α-quartz SiO2(0001) with 9.7 geminal silanols per nm², C atom (bonded to 2 H, and to O and Si of the surface) of intact adsorbed CH2, coverage 0.70 per nm² | HSE06 ΔSCF on r²SCAN+rVV10 geometries (remark: not checked against measurements; at best metastable, as a reacted form is lower) | E_B(C 1s) − E_B(C 1s of C bonded to 4 H in gas-phase CH₄) 0.86 eV
gaseous P(OH)3, name: trihydroxyphosphine | G0W0@ωB97X-D3(BJ)//ωB97X-D3(BJ) (remark: not checked against measurements) | electron binding energy of occupied level 9, numbered downward from the highest with degenerate levels taken together 21.2 eV | electron binding energy of occupied level 10, numbered downward from the highest with degenerate levels taken together 31.8 eV | electron binding energy of occupied level 11, numbered downward from the highest with degenerate levels taken together 33.3 eV
gallium arsenide (GaAs), complex formed by Se at the As position and a H interstitial, charge +1, spin 1/2, about C3v symmetry, nucleus: H with 1 Ga at 1.69 Å and 1 Se at 1.76 Å, part of the defect, 1.76 Å from the atom with the most spin | DD-PBE0 on HSE06 geometries (remark: this charge is never the stable one) | ¹H isotropic hyperfine coupling constant 204 MHz | electron–nuclear dipolar coupling A_dip of ¹H (A∥ = A_iso + 2A_dip) 13.9 MHz | local spin population from Voronoi analysis 0.212 electrons
regular (non-defect) O atom near the GeO₂-on-Ge(001) interface, 0.8 Å into the Ge from interface 2, total charge +1, reaction: H in a bond of the channel → H on the interface's O | HISS + transition-state theory with a kT/h prefactor (remark: one path at one site in one model; the bonds that change differ from those named; not checked against measurements) | log10 of the ZPE-corrected forward rate constant in s⁻¹ at 125 °C -3.2 | log10 of the ZPE-corrected forward rate constant in s⁻¹ at 400 °C 3.6 | base-10 logarithm of the reverse rate constant (s⁻¹) including zero-point energy at 125 °C -15.4 | base-10 logarithm of the reverse rate constant (s⁻¹) including zero-point energy at 400 °C -3.6
SnHCl + BH₃ → SnH₂ + BH₂Cl (gas-phase ligand exchange) | ωB97X-D3(BJ) | distance between the newly bonded Sn and H atoms in the first product 1.76 angstrom | MBO(Sn–H) for the new bond in the first product 0.97 | Hirshfeld stockholder charge on the first product's tin atom 0.28 e
carbon (C) (Fd3̄m, #227), complex formed by Ge at a substitutional site and Mg at a substitutional site, overall spin moment 0 μB when the defect charge is 0, 1 μB when it is -1 | DFT-r2SCAN (remark: it has rearranged away from the named sites; such values missed their lab check) | Franck–Condon energy E_FC in final charge state 0, from the ground-state geometry of initial charge state -1 1.36 eV | mean number of phonons emitted (Huang–Rhys factor) on relaxing in charge state 0 from the charge -1 geometry 19 | effective phonon energy ħΩ in charge state 0, along the 0/-1 configuration coordinate 73 meV | Franck–Condon energy E_FC in final charge state -1, from the ground-state geometry of initial charge state 0 0.55 eV | mean number of phonons emitted (Huang–Rhys factor) on relaxing in charge state -1 from the charge 0 geometry 8.3 | effective phonon energy ħΩ in charge state -1, along the 0/-1 configuration coordinate 66 meV
organosilicate glass (SiCOH) with CH2 as a quarter of its bridges (modelled as Si32C16O48H32), reaction Si-O + CH3OH → Si-OCH3 + H-O of one molecule with one Si-O bond, at one 1.62 Å bond picked as typical, with the attacked Si bonded to 3 O and 1 C, and the leaving O to 2 Si at an angle of 143° to the bond | PBE0-D3(BJ) on r²SCAN+rVV10 geometries (remark: not checked against measurements; the glass is a bond-switching model) | energy of the pre-reaction complex relative to the gas-phase molecule and the bare glass -0.54 eV
wurtzite BeO (P63mc), B on Be's site next to a vacancy of Be, charge -1, atom: B with 4 O at 1.42 to 1.55 Å, part of the defect | HSE06 ΔSCF on r²SCAN geometries (remark: such values missed their lab check, which had only other elements) | B 1s core-level binding energy shift relative to substitutional B on the Be site in charge state +1 -1.50 eV
hydroxylated α-Al2O3(0001), with 15.3 bridging OH per nm², reaction O-H* + O-Si(OH)3* → (O)2Si(OH)2* + H2O (condensation; following O-H* + SiCl4 → O-SiCl3* + HCl and then O-SiCl3* + H2O → O-SiCl2(OH)* + HCl and then O-SiCl2(OH)* + H2O → O-SiCl(OH)2* + HCl and then O-SiCl(OH)2* + H2O → O-Si(OH)3* + HCl; the grafted Si is bonded to one O of the surface), 1.37 nm² cell | RPBE//r²SCAN+rVV10 (remark: not checked against measurements) | E(separated products) − E(initial state) 0.66 eV | reaction energy to separated products at the most favourable site found 0.42 eV | ΔE_r to the adsorbed state, before desorption 0.41 eV | gaseous product desorption energy 0.25 eV
O vacancy with added Cl near the interface of monoclinic HfO₂(001) on amorphous SiO₂, m-HfO₂ side of interface 1, defect-interface separation 0.2 Å | TASK (remark: one site in one model; the defect moves or rebonds away from this site; includes a wider rearrangement of the stack; its depth differs with its charge; the same calculation in HSE06 missed its lab check) | trap level E_t(+1/-1) above E_V of monoclinic HfO₂ 4.03 eV
amorphous In2O3, O atom (neighbours In at 2.14 Å (which has 6 O), In at 2.16 Å (6 O), In at 2.16 Å (6 O), In at 2.20 Å (6 O)), defect-free, quenched sample 5, 1 eV broadening, energy scale calibrated to ZnO's measured peak | LAK with a full core hole on r²SCAN geometries (remark: such values missed their lab check; a learned potential made the glass) | O K-edge onset energy (σ = 0.25 Mb) 532.16 eV | normalized first moment of the O K-edge XAS spectrum over 528–548 eV 538.10 eV | O K-edge XANES peak energy (peak 1 of 2) 534.0 eV | hν at the 2nd of 2 O K-edge absorption maxima 539.5 eV
uncovered (110) face of molybdenum, F atom (bonded to 3 Mo of the surface; one of 4 alike) of reacted SF4 (split into S (on Mo) and 4 × F (on Mo)), adsorption density 0.89 nm⁻² | r²SCAN ΔSCF on r²SCAN+rVV10 geometries (remark: not checked against measurements; other products may be lower) | ΔE_B(F 1s) + Φ(adsorbate-free surface), relative to the average over 4 F bonded to S in gaseous SF₄ -4.60 eV | initial-state part of the F 1s shift (relative to F bonded to S in gaseous SF4, a mean over 4 such atoms, after adding the adsorbate-free surface's work function) -0.90 eV | final-state (screening) part of the F 1s shift (relative to F bonded to S in gaseous SF4, a mean over 4 such atoms, after adding the adsorbate-free surface's work function) -3.70 eV
CHOH on CH₂CHCH₂/Ir(211) at a precoverage of 1.8 CH₂CHCH₂/nm², periodic surface cell of 1.09 square nanometres | rev-vdW-DF2 | q_ads (Bader) -0.15 e | adsorption-induced work function change 0.20 eV | highest harmonic wavenumber of the adsorbate 3322 1/cm
a free-standing (112) film of 8 cation layers cut from tetragonal (P42/nmc) Hf0.5Zr0.5O2, indexed on a 3.6 × 3.6 × 5.2 Å cell, Hf and Zr in alternate planes, with 1 HCl taken up on each face per 37 Å² cell | r²SCAN+rVV10 (remark: not checked against measurements; it may have no barrier to the lower form; only metastable) | surface stress σ_s parallel to the 5.06 Å side of the cell (+ tensile, − compressive) -1.56 N/m | tension-positive surface stress at right angles to the cell's 5.06 Å side 2.16 N/m | magnitude of the surface stress f_xy (x along the 5.06 Å cell edge) 0.64 N/m
interstitial H near the Si₂N₂O/Si(001) interface, 4.5 Å into the amorphous Si2N2O from interface 2, bonded to 1 N at charge +1, bonded to 1 N at charge -1, Fermi level at the VBM of Si, against H2 molecules | DFT-HSE06 (remark: one site in one model; not checked against measurements) | formation energy (q = 0) 2.63 eV
O vacancy with 2 of its neighboring O swapped for 2 N, near the a-SiO₂/a-InGaZnO₄ interface, distance from interface 1 into the amorphous InGaZnO₄: 0.8 Å | DFT-HSE06 (remark: one site in one model; shallow levels aren't counted; involves a charge at which two N have bonded as N2 or its anion; includes a wider rearrangement of the stack; its depth differs with its charge) | stable charge state at the VBM of amorphous InGaZnO₄ 6 e